| formula | symmetry | case | functional | remark | work function [eV] |
|---|---|---|---|---|---|
| cubic Zr4CuSe4S4 | F-43m | (001) face, 10.4 Å thick layer | LDA | - | 4.93 |
| tetragonal Np | P4/nmm | (100) face, 6.8 Å thick layer | r2SCAN | - | 3.51 |
| orthorhombic Pd5In2Ge | Pbam | (100) face, 11.2 Å thick layer | HSE06 | - | 4.40 |
| rhombohedral La2Rh | R-3m | (11-20) face, 6.4 Å thick layer | PBEsol | - | 2.94 |
| monoclinic SrMg3Cu | P21/m | (110) face, 8.1 Å thick layer | HISS | - | 3.04 |
| orthorhombic Zr3Ir2NiZnAl2 | Amm2 | (010) face, 18.3 Å thick layer | r2SCAN | - | 4.01 |
| tetragonal BaFeCoP2 | I-4m2 | (100) face, 7.4 Å thick layer | PBEsol | - | 3.97 |
| tetragonal FeCoSn4 | I422 | (100) face, 12.6 Å thick layer | HSE06 | doubtful | 4.33 |
| hexagonal La2AgSi3 | P-6m2 | (11-20) face, 6.3 Å thick layer | LDA | - | 4.01 |
| Ti2VSi2Ge | Cmmm | (010) surface, 6.4 Å film | r²SCAN+rVV10 | doubtful | 3.78 |
| orthorhombic Fe3Ni2 | Pmna | (100) face, 6.0 Å thick layer | LDA | - | 4.85 |
| trigonal Ta2N | P-31m | (10-11) face, 6.7 Å thick layer | vdW-DF-cx | - | 3.12 |
| HfPd2Au6 | - | (100) film, about 12 Å thick (on the ordered crystal's own axes), with Ag for the outermost Au | r2SCAN | - | 4.22 |
| orthorhombic VCr2Pt8 | Immm | (001) face, 11.5 Å thick layer | vdW-DF2 | - | 5.28 |
| cubic VW | Fd-3m | (111) face, 14.1 Å thick layer | MGGAC | - | 3.99 |
| orthorhombic WIrO4 | Cmmm | (010) face, 10.0 Å thick layer | LDA | - | 4.73 |